Compound, Space group, Functional, Remark, Formation energy [eV per atom]
BeMn₂O₃, Imm2, r2SCAN, not the ground state, -2.1
Ta₃Pd, Cmmm, PET-OMat-S (machine-learned potential), -, -0.2
ordered Ga₁.₅Al₁.₅BP₄, R3m, HSE06, doubtful: it includes the strain energy of another functional's geometry, -0.4
Ti₄Mo₃Cu, Pmmm, r2SCAN, -, -0.1
SrBe₂PAs, I4mm, r2SCAN, -, -0.8
SnPb₃S₃Se, Pmmm, r2SCAN+SOC, -, -0.5
CaIrCu, Imma, LAK, doubtful: it includes the strain energy of another functional's geometry, -0.4
ordered Ge₀.₅Sn₀.₅Se, P4/mmm, PBEsol, -, -0.3
Mg₂PbZnSe₄, I4̄2m, PBEsol, -, -0.8
ordered GaP₀.₂₅As₀.₂₅Sb₀.₅, Amm2, SevenNet-0 (machine-learned potential), -, -0.2
In2AlP3, P3m1, HSE06, doubtful: it includes the strain energy of another functional's geometry, -0.4
CuHg2GaSe4, I-42m, PBEsol, -, -0.3
ordered Sr₂.₅Ca₀.₅MgAg₂, I4/mmm, SevenNet-l3i5 (machine-learned potential), -, -0.2
Sr2CdO3, I4/mmm, LDA, -, -2.6
Zn₂WO₄, C2/c, LDA, -, -1.8
BaAu3Si, R3m, r2SCAN+SOC, -, -0.6